{"formula": "2×1-reconstructed Si0.5Ge0.5(100) with one H on each dimer atom, modified by H-to-Cl replacement at 0.8 per nm²", "case": "recoil ejection of SiCl from the surface, 1.22 nm² cell, 0 K, initial velocity along the outward normal given to the whole SiCl unit, which is anchored by 3 Si-Ge bonds and whose Si sits 1.94 Å below the top atom", "xc": "r²SCAN molecular dynamics", "remark": "not checked against measurements", "outward E_kin of SiCl after escape (estimate for 8.045 eV recoil) [eV]": 0.17, "outward E_kin of SiCl after escape (estimate for 8.487 eV recoil) [eV]": 0.85}